DFT results

[PBEsol] HgBi2 (P-3m1), (10-10) facet, 7.8 Å film (remark: doubtful): electron work function = 4.0 eV
[HSE06] Ca5TaN4F2 (Amm2), V_N⁰ (5-fold site), 36-atom cell (remark: doubtful: a missing or small moment may come from starting with too little spin, or none): density of states within about 0.4 eV of the Fermi energy = 0.134 states/eV per atom
[HSE06] MgAl2GeO6 (C2/c), (010) facet, 10.2 Å film: E_vac − E_VBM = 7.0 eV
[BEEF-vdW] MgCd2S3 (Immm), (010) facet, 10.7 Å film (remark: doubtful: it includes the strain energy of another functional's geometry): surface formation energy = 0.4 J m-2
[r2SCAN+D3(BJ)-ATM] Ga2B5P6Sb (R3m), neutral P vacancy (site 1 of 6), 42-atom cell, from the pure elements (remark: doubtful: a label or description may not fit the structure that was computed): formation energy E_f = 2.9 eV
[PBEsol] Ti2NbCo (Cmmm): V/N = 15 Å^3/atom
[TM] YRhNiB2C (I-4m2), (100) surface, 3.6 Å film: density of states within about 0.2 eV of the Fermi energy = 0.505 states/eV per atom
[r²SCAN] AlVO4 (Pnc2), Vac_V⁰, 24-atom cell, from the pure elements: formation energy E_f = 15.0 eV
[PBEsol] SnSiGe2 (P3m1): density of states within about 0.4 eV of the Fermi energy = 0.124 states/eV per atom
[HISS] KLiS (P4/nmm), (100) surface, 4.3 Å film: E_vac − E_VBM = 3.9 eV
[MACE-MPA-0 (machine-learned potential)] CaGeO3 perovskite (Pnma), As_Ge, 1 in 8: substitutional energy = 1.9 eV
[PBEsol] Pt13Ag3 (P-6m2), Au substituting for Pt (next to 2 Ag and 10 Pt), 1 in 26: substitutional energy = 0.2 eV
[r²SCAN] TiPt7 (C2/m), Mg_Ti, 1 in 4: density of states within about 0.4 eV of the Fermi energy = 0.784 states/eV per atom
[PBEsol] WNbPt2 (C2/m): density of states within about 0.4 eV of the Fermi energy = 0.669 states/eV per atom
[GW (G0W0 from HSE06)] IrN2 (P21/c): theoretical maximum gap around the Fermi energy = 1.096 eV, theoretical energy gap between occupied and unoccupied states = 1.096 eV
[optB88-vdW] Sc2AgAuAl2 (P3): theoretical VBM–CBM gap = 0.0 eV